Q: What does r²SCAN give for one impact of a neutral 50 eV Ar atom on hydroxylated monoclinic HfO2(-111), with 2.3 terminal OH, 2.3 bridging OH and 2.3 H2O per nm² (incident along the normal, on a line that passes 1.16 Å from H 0.2 Å above the top and 1.18 Å from O 0.3 Å below the top, slab at 0 K, at the moment of the greatest force on the projectile) (remark: not checked against measurements; one trajectory, not a mean)?
A: The potential energy V (zero for the slab at rest with the projectile far away) is 28.17 eV.

Task: estimate the HSE06 ΔSCF on r2SCAN+rVV10 geometries result for an O atom (in HORu; bonded to H and Ru; accepting an H bond from O) of the adsorbed product of the step O-Ru(EtCp)* + H2O + H2O → O-Ru(OH)* + EtCpH + H2O (earlier: Ru(EtCp)(dmpd) binds at O-H and loses dmpd as Hdmpd; dmpd = 2,4-dimethylpentadienyl) on α-cristobalite SiO2(101) with 4.9 Q³ silanols/nm² (0.61 nm⁻² coverage) (remark: its lab check passed, but had no case like this; the product may have lower forms).
Answer: O 1s core-level binding energy (CLBE, from the surface's pre-adsorption vacuum level, aligned to one measured peak) 537.75 eV and O 1s BE shift from the substrate signal -0.20 eV